Simulation summary

Q: What does ωB97M-V/SMD//B3LYP-D4 give for the first transition state in the aqueous cleavage of the Ga-O bond of Ga(OH)2(H2O)-OSn(OH)3 (a cluster model of an oxide of In, Ga, Zn or Sn, such as IGZO or ITO) by H3PO4 (3 further explicit waters, etchant at 1 mol/L, a path on which the metal first binds the new group; at this point: Ga-O forms and H transfer)?
A: The Wiberg bond index of the Ga–O bond to the leaving group is 0.51, the IAO partial charge of the central Ga is 1.37 e, the IAO charge on the leaving O is -0.83 e and the Wiberg bond order (WBO) of the forming gallium–oxygen bond is 0.15.

Task: estimate the ωB97M-V/SMD//B3LYP-D4 result for the transition state in the aqueous cleavage of the Ga-O bond of [Ga(OH)3-OSi(OH)3]⁻ (a cluster model of a silicate of Ga) by OH⁻ (3 further explicit waters, etchant at 1 mol/L, hydrolysis; at this point: Ga-O breaks) (remark: continuum solvation is poor at so high a charge).
Answer: Wiberg bond index of the Ga–O bond to the leaving group 0.16, IAO partial charge of the central Ga 1.29 e and IAO charge on the leaving O -1.08 e

Task: estimate the ωB97M-V/SMD//B3LYP-D4 result for the transition state in the aqueous cleavage of the Ga-O bond of Ga(OH)2(H2O)-OGa(OH)2(H2O) (a cluster model of Ga2O3) by acid hydrolysis with H3O⁺ (3 further explicit waters, etchant at 1 mol/L, hydrolysis; at this point: Ga-O breaks).
Answer: Wiberg bond index of the Ga–O bond to the leaving group 0.10, IAO partial charge of the central Ga 1.38 e and IAO charge on the leaving O -0.88 e

Q: What does ωB97M-V/SMD//B3LYP-D4 give for the intermediate that forms when the F⁻ ion cleaves the Ga–O bond of an aqueous GaF₂(H₂O)-OGa(OH)₂(H₂O) cluster representing Ga₂O₃ (3 further explicit waters, etchant at 1 mol/L, a path on which the metal first binds the new group; at this point: with the bond whole and a new group other than water on the metal)?
A: The Wiberg bond index of the Ga–O bond to the leaving group is 0.49, the IAO partial charge of the central Ga is 1.44 e and the IAO charge on the leaving O is -0.84 e.